Compound & Space group & System & Functional & Remark & Result \\
\hline
a-HfO2 slab with 6.7 surface OH per nm² & - & reaction O-H* + HfCp(NMe2)3 → O-Hf(C5H5)(NMe2)2* + HNMe2 (HfCp(NMe2)3 = (cyclopentadienyl)tris(dimethylamido)hafnium) at a full inhibitor layer of butylamine (bound by BuNH2 + OH* → C4H10N* + H2O; 4.2 per nm²), less one molecule per cell,, 1.19 nm² supercell & ωB97M-V//r2SCAN+rVV10 & not checked against measurements; a surface atom is drawn up, over an unknown barrier; one patch of a glass that a learned potential made; the separated products may be too high & ΔE_rxn (separated reactants → separated products) 0.09 eV \\
amorphous InGaZnO4 with a low mass density of 5.53 g cm⁻³ & - & O atom (bonded to 1 In, 1 Ga and 1 Zn; 2.50 Å from the defect) at an O vacancy holding one H (charge -1; as H on metal; the missing O was bonded to 2 In and 1 Zn; nearest metals Zn at 1.7 Å, In at 1.7 Å, In at 2.3 Å, Zn at 3.2 Å and In at 3.3 Å) & LAK on r2SCAN geometries & such values missed their lab check; a learned potential made the glass; metals trap two of the electrons, and in HSE06 such forms are almost never as stable as charge +1 & ¹⁷O QCC (C_Q) 5.22 MHz \\
aqueous [Zn(SO4)2(H2O)4]²⁻ ion & - & octahedral, singlet, ligand bound by 2 sulfuryl O; ligand, in any protonation state: sulfate & ωB97M-V/SMD//B3LYP-D4 with 12 explicit outer waters & - & total outer-water charge (IAO) -0.31 e \\
molybdenum interstitial in amorphous Ta50Si20N30 & - & optimized from starting points in the largest free-volume pockets, avg. over sites & RPBE on r2SCAN geometries & the same calculation in r2SCAN missed its lab check; a learned potential made the glass; the glass settled further at some sites; a lower path may be missing; single hops understate the barrier to diffusion & minimum migration energy for one hop 1.84 eV; solution energy at the transition state of the lowest-barrier hop (bulk Mo reference) 2.04 eV \\
amorphous InGaO_x (In/Ga = 1/2) & - & In atom (bonded to 5 O; 3.15 Å from the defect) at interstitial H (charge -1; as a hydroxyl; nearest metals Ga at 2.3 Å, Ga at 2.6 Å, Ga at 2.7 Å, In at 2.8 Å and Ga at 3.1 Å) & r²SCAN & such values missed their lab check, which had only other elements; a learned potential made the glass; metals trap two of the electrons, and in HSE06 such forms are almost never as stable as charge +1; includes a lasting rearrangement of the glass; the sign means little, as η is near 1 & ¹¹⁵In nuclear quadrupole coupling constant (C_Q) -173 MHz; electric field gradient asymmetry parameter 0.99 \\
wurtzite GaN with Ca on 25% of the cation sites and Sn on 25% of the cation sites & - & stress-free, one quasi-random Ga24Ca12Sn12N48 cell & r²SCAN & not checked against measurements & a 3.423 Å; c-axis lattice parameter 5.432 Å \\
unsupported 8-cation-layer Hf0.5Zr0.5O2 (-101) slab cleaved from the monoclinic P21/c phase & - & 3 HF adsorbed on each side of the slab per 35 Å² cell, alternating Hf and Zr cation planes & r2SCAN+rVV10 & not checked against measurements & average cation Bader charge in cation layer 1 from the surface (averaged over both surfaces) 2.72 e; average cation Bader charge in cation layer 2 from the surface (averaged over both surfaces) 2.67 e; average cation Bader charge in cation layer 3 from the surface (averaged over both surfaces) 2.66 e; average cation Bader charge in cation layer 4 from the surface (averaged over both surfaces) 2.66 e \\
anatase TiO2 & - & substitutional Ce on the Ti site & DD-RSH-CAM & - & d_min(Ce–O), q = 0 2.13 Å; magnitude of the Ce displacement from its lattice site for defect charge 0 0.00 Å \\
Si(110):H (1 H per top Si) & - & etch step (*Si)(*SiH)SiH2 + H(g) → (*SiH)SiH3 + *Si• (H• breaking the Si-Si back bond; once the site has reacted with 1 H2), 1.25 nm² surface cell & r2SCAN+rVV10 & not checked against measurements & E(product) − E(separated reactants) -1.49 eV \\
clean Ru(0001) surface & - & reaction RuO4 → RuO3* + O* at a full inhibitor layer of acetylacetone (enol) (bound by Hacac → C5H7O2* + ½ H2; 2.5 per nm²), 1.57 nm² periodic slab, gas held at 10 Pa & transition-state theory on rev-vdW-DF2//r2SCAN+rVV10 & not checked against measurements; its electronic state is in doubt; the inhibitors move aside, over an unknown barrier; with estimated vibrations & common logarithm of the net per-site reaction rate in s⁻¹ at 150 °C, competition from other reactions ignored 4.3; common logarithm of the net per-site reaction rate in s⁻¹ at 250 °C, competition from other reactions ignored 4.3; common logarithm of the net per-site reaction rate in s⁻¹ at 350 °C, competition from other reactions ignored 4.2 \\
amorphous Si3N4 with 4.3 NH2 and 4.3 NH per nm² & - & etch step (*N)3Si(NH2) + HF(g) + HF(g) → (*N)2SiF(NH2) + *NH + HF(g) (HF breaking the Si-N back bond, with a second HF as the proton's relay), at a site where one Si atom starts bonded to N at 1.73, N at 1.73, N at 1.79, N at 1.79 Å, 1.16 nm² cell & RPBE//r2SCAN+rVV10 & r2SCAN+rVV10 missed its lab check on barriers; a higher saddle may lie on the way; its edge-sharing tetrahedra may be unusually reactive; one patch of a glass that a learned potential made; one site of one small amorphous model; the saddle may be that of another motion; the surface is metastable, as it has a lower form & forward activation barrier starting from the adsorbed reactant 0.72 eV; energy of the transition state relative to the isolated reactants -0.39 eV; barrier for the reverse step, starting from the adsorbed products 1.55 eV; overall barrier height with desorption, max(Ej − Ei) for state j after state i 0.93 eV \\
4H-SiC & - & Si-site vacancy adjacent to substitutional N on the C site, polytype: 4H, charge: -2, symmetry: C1 (almost Cs) & HSE06 at r2SCAN's lattice & - & mean N–Si distance (defect N to 3 Si neighbours) 1.763 Å \\
process ReI5(g) + e⁻ → ReI4(g) + I⁺(g) + 2e⁻ & - & - & r2SCAN-D4//ωB97X-D3(BJ) & not checked against measurements; includes a large, rough spin-orbit shift & thermochemical onset at 0 K 11.92 eV \\
He–Rb pair (neutral atoms, isolated) & - & interaction energy as a fraction of the bare internuclear repulsion, lowest state identified & scalar-relativistic r2SCAN & not checked against measurements & interatomic screening function at 2.2 Å separation 0.000987; interatomic screening function at 2.4 Å separation 0.000630; interatomic screening function at 2.6 Å separation 0.000444; interatomic screening function at 2.8 Å separation 0.000342; interatomic screening function at 3 Å separation 0.000279; interatomic screening function at 3.25 Å separation 0.000224 \\
amorphous Ga-Zn oxide (Ga:Zn = 1:5) & - & Zn atom (neighbours O at 1.97, 1.98, 2.01 and 2.02 Å; nearest metal Zn at 3.03 Å; 2.3 Å from the defect) at an O vacancy holding two H (charge +1; as two H on metals; the missing O was bonded to 2 Ga and 1 Zn; nearest metals Ga at 1.7 Å, Zn at 1.8 Å, Ga at 2.9 Å, Zn at 3.5 Å and Zn at 3.5 Å) & r²SCAN & a learned potential made the glass; this form is never the stable one in HSE06 & s contribution to the local spin moment in the PAW sphere -0.004 electrons; p-projected spin density integrated over the atomic PAW sphere -0.004 electrons; local d spin magnetization in the PAW sphere 0.010 electrons \\
8-formula-unit perovskite SrTiO3 cell containing 2 Y in place of Ti and 1 vacant O site & - & 0 K clamped monodomain response, lowest-energy atomic arrangement found, zero-stress geometry in P1, axes apc ≤ bpc ≤ cpc & r2SCAN+rVV10 with PBEsol's Born charges and ε∞ & this method missed its lab check; the cell is polar, so this may be a frozen ferroelectric's response; omits the quantum motion that keeps real SrTiO3 non-polar & min. principal dielectric constant (static) 24.7; second-largest eigenvalue of the total (electronic + ionic) dielectric tensor 30.5; highest principal value of the static permittivity tensor 35.2 \\
Hf–Bi pair (neutral atoms, isolated) & - & best candidate found for the electronic ground state & scalar-relativistic r2SCAN & - & relative energy E_rel of the second-lowest vs. the lowest electronic configuration found at 1.1 Å 0.43 eV; relative energy E_rel of the second-lowest vs. the lowest electronic configuration found at 1.4 Å 0.14 eV; relative energy E_rel of the second-lowest vs. the lowest electronic configuration found at 1.5 Å 0.06 eV; relative energy E_rel of the second-lowest vs. the lowest electronic configuration found at 1.6 Å 0.65 eV; relative energy E_rel of the second-lowest vs. the lowest electronic configuration found at 1.8 Å 0.05 eV; relative energy E_rel of the second-lowest vs. the lowest electronic configuration found at 2 Å 0.36 eV \\
gaseous Mn(CO)4 & - & name: tetracarbonylmanganese & ωB97M-V without VV10//ωB97X-D3(BJ) & not checked against measurements; a ground state's spin is unsure & average static electronic dipole polarizability 15.9 Å³ \\
amorphous In2O3 (a-In2O3) & - & In atom (neighbours O at 2.08, 2.11, 2.11, 2.15 and 2.21 Å; nearest metal In at 3.12 Å; 2.4 Å from the defect) at interstitial H (charge +1; as a hydroxyl; nearest metals In at 2.4 Å, In at 2.4 Å, In at 2.8 Å, In at 2.9 Å and In at 3.3 Å) & r2SCAN ΔSCF & not checked against measurements; a learned potential made the glass; without the cell's charged background, about 0.2 eV higher per unit of positive charge & indium 3d core-level binding energy minus its mean value in the film without defects 0.11 eV \\
InP & F-43m & in tension along [111], other stresses relaxed & r²SCAN & this method missed its lab check & ideal strength in tension (first peak of the true stress vs. strain curve) 12.6 GPa; theoretical strength as a fraction of the modulus of elasticity E 0.112 \\
gaseous CH3N(CH3)CCH & - & - & PBE0-D3(BJ) & - & minimum C-H distance 1.060 Å; maximum C-H bond length 1.10 Å; C-C distance 1.20 Å; minimum C-N distance 1.340 Å; maximum C-N bond length 1.45 Å \\
dissociation of Mo(NH2)Cl4* into MoCl4* and NH2* on Mo/N-terminated β-Mo2N(001) & - & - & r2SCAN+rVV10//rev-vdW-DF2 & this method puts whole depositions too far uphill; may include the slab's own magnetism & ΔE_rxn (species adsorbed separately) -0.33 eV \\
P42/nmc-phase ZrO2 whose cation sites are 3.12% Ba and whose O sites are 1.56% vacant, the vacancies compensating the dopant & - & epitaxial constraint: polar phase (001), biaxial strain -1%, orientation of lowest energy for this phase, 1 SQS, Zr31BaO63 & r2SCAN+rVV10 & not checked against measurements & shortest pseudocubic lattice parameter 5.012 Å; intermediate pseudo-cubic cell parameter 5.133 Å; long-axis lattice parameter of the pseudocubic cell 5.238 Å \\
Si-N bond breaking by HF + H3O⁺ (aqueous, SiO_xN_y cluster model Si(OSiH3)(NH2)2-NHSiH3) & - & associative route in 1 M pre-associated etchant with 3 extra explicit solvent waters & ωB97M-V/SMD//B3LYP-D4 & this method missed its lab check; probably overstates the barrier, as another protonated group would leave first; ωB97M-V's Si-N barriers are far below those from measured etch rates & maximum Gibbs energy rise from the reactants or any minimum to a later transition state at 25 °C 20.5 kJ mol⁻¹; log10 of the per-bond transition state theory rate in s⁻¹ at 25 °C with 1 M preformed etchant complex 9.2 \\
elementary step CH3C(C)NCHC* + * → CH2C(C)NCHC* + H* on Ni(111) & - & - & optB88-vdW//rev-vdW-DF2 & the same calculation in rev-vdW-DF2 missed its lab check & activation barrier relative to the adsorbed reactant 1.37 eV \\
amorphous In-Ga-Zn oxide (In:Ga:Zn = 10:1:1) & - & O atom (of a hydroxyl; neighbours Zn at 2.12 Å (which has 4 O), In at 2.19 Å (5 O), In at 2.20 Å (6 O); H at 0.982 Å; 0.98 Å from the defect) at interstitial H (charge +1; as a hydroxyl; nearest metals In at 2.5 Å, In at 2.6 Å, Zn at 2.8 Å, In at 3.1 Å and Ga at 3.3 Å), 1 eV broadening, energy scale calibrated to ZnO's measured peak & LAK with a full core hole on r2SCAN geometries & such values missed their lab check; a learned potential made the glass & oxygen K-edge XAS onset (0.25 Mb cross-section threshold) 533.80 eV; O K-edge XAS centroid (528–548 eV) 539.04 eV; O K-edge NEXAFS peak position (1st of 3) 535.5 eV; O K-edge absorption peak energy (2nd of 3 peaks) 537.5 eV; O K-edge XANES peak position (peak 3 of 3) 540.5 eV \\
the Σ7 (111) twist grain boundary in fcc Cu & - & - & GGA-PBEsol & not checked against measurements & separation energy 2.86 J/m² \\
gaseous COBr⁻ & - & singlet, in loosely held pieces, anion of: bromooxocarbon & ωB97X-D3(BJ) & - & harmonic vibrational wavenumber (mode 1 of 3, in increasing order) 71 cm^-1; harmonic vibrational wavenumber (mode 2 of 3, in increasing order) 153 cm^-1; harmonic vibrational wavenumber (mode 3 of 3, in increasing order) 2201 cm^-1 \\
amorphous 5:1:3 indium-gallium-zinc oxide & - & O atom (bonded to 2 In and 2 Zn; 3.15 Å from the defect) at an O vacancy (charge 0; the missing O was bonded to 3 In; nearest metals In at 2.0 Å, Zn at 2.2 Å, In at 2.4 Å, In at 2.5 Å and In at 2.9 Å) & r²SCAN & not checked against measurements; a learned potential made the glass; the structure isn't a minimum in HSE06; it may ionize in a larger cell; with the core hole its sign may differ & O 1s BE shift (initial state only) vs. mean O BE of the defect-free film 0.04 eV; initial-state O 1s core-level binding energy shift relative to the same atom in the defect-free structure 0.01 eV \\
amorphous In-Ga-Zn oxide (In:Ga:Zn = 2:1:2) & - & O atom (bonded to 3 In and 1 Zn; 3.04 Å from the defect) at interstitial H (charge -1; as a hydroxyl; nearest metals In at 2.6 Å, Zn at 2.7 Å, In at 2.7 Å, In at 2.7 Å and In at 2.8 Å) & LAK on r2SCAN geometries & such values missed their lab check; a learned potential made the glass; it may ionize in a larger cell; metals trap two of the electrons, and in HSE06 such forms are almost never as stable as charge +1; includes a lasting rearrangement of the glass & ¹⁷O QCC (C_Q) 0.63 MHz \\
a single Cl adatom on bare NiSi(010), in the setting Pnma, whose b is the shortest axis & - & - & transition-state theory on r2SCAN+rVV10 & this method missed its lab check on barriers; probably depends on the cell's size; the thin slab distorts; the surface is metastable, as it has a lower form & jump rate per path in the next-easiest direction after the easiest at 25 °C 0.00032 s⁻¹; jump rate per path in the next-easiest direction after the easiest at 100 °C 0.48 s⁻¹; jump rate per path in the next-easiest direction after the easiest at 250 °C 2000 s⁻¹; jump rate per path in the next-easiest direction after the easiest at 400 °C 200000 s⁻¹ \\
HF-mediated Ge–Sn bond scission in the GeSn model cluster GeH2(OH)-SnH3 in water & - & 3 added explicit waters, c(etchant) = 1 mol/L, along the associative path & ωB97M-V/SMD//B3LYP-D4 & this method missed its lab check; the change with temperature is unreliable & maximum Gibbs energy rise from the reactants or any minimum to a later transition state at 80 °C 123.6 kJ mol⁻¹; log10(k_Eyring/s⁻¹) per bond at 80 °C with 1 mol/L etchant -5.4 \\